DFT results

With SCAN, we obtain for ordered Li$_3$P$_{0.5}$As$_{0.5}$ [P$\bar{6}$m2, #187] (ε$_{biax}$ = +4.5% in the (10$\bar{1}$0) plane) a volume of 16.5 Å³ per atom.